Simulation summary

| Formula | Case | Method | Remark | Result |
|---|---|---|---|---|
| bare Cu(111) | reaction [C2H3O2]* + HfCp(NMe2)3 → NMe2* + [C2H3O2]Hf(C5H5)(NMe2)2* (HfCp(NMe2)3 = (cyclopentadienyl)tris(dimethylamido)hafnium) at a full inhibitor layer of acetic acid (bound by AcOH → C2H3O2* + ½ H2; 6.7 per nm²), less one molecule per cell,, 1.48 nm² cell | r2SCAN+rVV10 | an unconfirmed saddle | Bader atomic charge of the Cu atom taking part in the reaction, at the transition state 0.34 e; Bader atomic charge of the O atom taking part in the reaction, at the transition state -1.30 e; Bader atomic charge of the Hf atom taking part in the reaction, at the transition state 2.41 e; Bader atomic charge of the N atom taking part in the reaction, at the transition state -1.10 e |
| clean Cu₂O(111) surface | ligand transfer O* + SF4 → O-SF3* + F*, which hands F to a top Cu atom (originally bonded to 1 O), 1.24 nm² slab cell | r2SCAN+rVV10 | - | q_TS(Cu) of the reacting atom (Bader) 0.62 e; q_TS(O) of the reacting atom (Bader) -1.03 e; q_TS(S) of the reacting atom (Bader) 2.21 e; q_TS(F) of the reacting atom (Bader) -0.62 e |